With ωB97M-V//ωB97X-D3(BJ), we obtain for the gas-phase dissociative ionization e⁻ + Cu(OH)(iPr-amd) → Cu(iPr-amd)⁺ + OH + 2 e⁻ (iPr-amd: N,N'-diisopropylacetamidinato) (remark: not checked against measurements) a thermochemical onset at 0 K of 9.85 eV.
Calculations on the gas-phase dissociative electron attachment e⁻ + Co(CO)(NO)(NCMe) → Co(CO)(NCMe) + NO⁻ (NCMe: acetonitrile) with CCSD(T)//ωB97X-D3(BJ) (remark: not checked against measurements; some of this molecule's thresholds have a large triples correction; spin-contaminated) yield a thermochemical onset at 0 K of 1.62 eV.